Computed values

## intermetallic Ag$_5$Cu (P$\bar{3}$m1), (11$\bar{2}$0)-oriented surface, 8.5 Å film
optPBE-vdW results
remark: doubtful: it includes the strain energy of another functional's geometry
surface energy per unit area: 0.99 J/m2

## TiSTe (R$\bar{3}$m), two-dimensional structure, 1 layer
r2SCAN+D3(BJ) results
formation energy from the elements: -1.13 eV per atom

## RuNi$_4$Si$_{10}$ (ruthenium nickel silicide) (C2/m), Pt-for-Ni substitution (Pt$_\text{Ni}$) (site 2 of 2), 1 in 12
r2SCAN-L results
average DOS within approximately ±0.4 eV of the Fermi level: 0.258 states/eV per atom

## Mg$_6$ZrO$_8$ (magnesium zirconium oxide) (Fm$\bar{3}$m), P-for-O substitution (P$_\text{O}$) (5-fold site), 1 in 32
r²SCAN results
calculated largest gap near E$_F$: 2.395 eV
calculated HOMO-LUMO energy gap ΔE$_{HL}$: 1.200 eV

## HfZrI3BrCl2 (P1)
r2SCAN+D3(BJ) results
remark: doubtful: the cells may differ in a second way, such as a distortion that only some of them made, so their differences needn't come from the stated change
mixing enthalpy with respect to C2 HfZrI$_4$Cl$_2$ and C2 HfZrBr$_4$Cl$_2$: -4.445 meV/atom

## intermetallic NbIr$_3$ (P6$_3$/mmc)
AM05 results
calculated band gap: 0.00 eV

## intermetallic Ru$_2$RhCoAl$_4$ (R3m), (11$\bar{2}$0)-oriented surface, 4.2 Å film
r2SCAN+SOC results
remark: doubtful: it includes the strain energy of another functional's geometry
surface energy per unit area: 2.41 J/m2

## Al$_4$AsSb$_3$ (I$\bar{4}$2m), neutral Sb vacancy (V$_\text{Sb}$) (site 3 of 3), 32-atom cell
HSE results
remark: doubtful: a missing or small moment may come from starting with too little spin, or none
calculated largest gap near E$_F$: 0.339 eV
calculated HOMO-LUMO energy gap ΔE$_{HL}$: 0.000 eV
total spin moment per cell: 0.000 Bohr magnetons
highest spin moment of any atom: 0.000 Bohr magnetons

## W$_3$Ti$_2$C$_2$N$_3$ (P3m1), O-for-C substitution (O$_\text{C}$) (next to 6 W), 1 in 8
r²SCAN results
ΔE$_{sub}$: 0.74 eV

## Sn$_2$Mg$_2$GeO$_8$ (C2/m), (100)-oriented surface, 15.0 Å film
HISS results
remark: doubtful: it includes the strain energy of another functional's geometry
surface energy per unit area: 0.78 J/m2

## intermetallic Cu$_4$Al$_3$ (R$\bar{3}$), neutral Al vacancy (V$_\text{Al}$), 28-atom cell, Cu-rich
GGA-PBEsol results
defect formation energy: 0.25 eV

## LaIr$_4$B$_4$ (lanthanum iridium boride) (P4$_2$/n), (001)-oriented surface, 5.9 Å film
MS0 results
E$_{vac}$ − E$_F$: 4.31 eV

## intermetallic NiIn$_3$ (P4$_2$/mnm), (100)-oriented surface, 6.8 Å film
vdW-DF-cx results
remark: doubtful: it includes the strain energy of another functional's geometry
surface energy per unit area: 0.97 J/m2

## Mg2SiO4 (Cmc21), Rh substituting for Si, 1 in 6
r²SCAN results
a: 2.798 Å
b-axis length: 9.418 Å
cell length c: 9.452 Å
average bond length at the dopant site (6 nearest neighbors): 1.988 Å
change in average atomic volume: 2.585 %

## Au3CuGa2 (Pmmn), (001) surface, 10.8 Å film
r²SCAN results
E$_{vac}$ − E$_F$: 4.51 eV

## Sc$_4$SiPS$_2$ (I$\bar{4}$m2), (100)-oriented surface, 5.2 Å film
HISS results
remark: doubtful
average DOS within approximately ±0.2 eV of the Fermi level: 0.339 states/eV per atom